formula	case	method	remark	Ir 4f7/2 binding energy (referenced to the Fermi level, calibrated to one measured line) [eV]	Ir 4f7/2 core-level shift with respect to the substrate line [eV]
0.25 ML O(fcc)/Ir(111)-(2×2)	surface Ir atom (bonded to O and 9 Ir, and to Zr of the adsorbate; 1.2 Å below the adsorbate-free surface's top heavy atom) beside intact adsorbed ZrCl4, coverage 0.98 per nm²	PBEsol ΔSCF on r2SCAN+rVV10 geometries	its lab check passed, but had no case like this	60.66	-0.15